Calculated properties

r²SCAN with hybrid band edges predicts that the a-Sc0.7Si0.3O1.65/Si interface (remark: a learned potential made the glass; this method failed its lab check) has a CBO (barrier for electrons) of 2.138 eV and a VBO (barrier for holes) of 3.585 eV.

r²SCAN with HSE06 band edges gives a PdGe/AlGaN2(0001) Schottky junction (remark: this method failed its lab check) an n-type Schottky barrier of 2.01 eV and a p-type Schottky barrier of 2.18 eV.

r²SCAN+rVV10 with HSE06 band edges gives P6/mmm CoSn(0001) on R-3m Sr3P2O8(0001) (remark: this method failed a lab check: a barrier's change between two metals on one substrate) an n-type Schottky barrier of 4.55 eV and a p-type Schottky barrier of 2.98 eV.

r²SCAN+rVV10 with HSE06 band edges gives Fm-3m ScSe(100) on I-42m Cu2CdGeSe4(001) (remark: this method failed a lab check: a barrier's change between two metals on one substrate) an n-type Schottky barrier of 0.23 eV and a p-type Schottky barrier of 0.60 eV.

r²SCAN+rVV10 with HSE06 band edges gives a Cr(110) contact to TiS3 monolayer (remark: the sheet didn't stay whole; this method failed a lab check: a barrier's change between two contacts, against spectra) an n-type Schottky barrier of -0.063 eV and a p-type Schottky barrier of 1.178 eV.

r²SCAN with HSE06 band edges gives PdSb on AlGaN2(000-1) (remark: this method failed its lab check) an n-type Schottky barrier of 2.01 eV and a p-type Schottky barrier of 2.18 eV.

r²SCAN+rVV10 with HSE06 band edges gives TiGa3(112) (I4/mmm)/ZrO2(100) (Pca21) (remark: this method failed a lab check: a barrier's change between two metals on one substrate) an n-type Schottky barrier of 1.16 eV and a p-type Schottky barrier of 4.34 eV.

Measurements on SrRuO3 on SrTiO3 find a Schottky barrier for electrons of 1.35 eV ((001) face, 2.7e+20 carriers per cm³, 298 K, n-type, 0.5 wt% Nb-doped, field-dependent permittivity included, capacitance-voltage). r²SCAN+rVV10 with HSE06 band edges predicts that SrRuO3(010) (Pnma)/SrTiO3(100) (Pm-3m) (remark: this method failed a lab check: a barrier's change between two metals on one substrate) has an n-type Schottky barrier of 1.00 eV and a p-type Schottky barrier of 2.34 eV.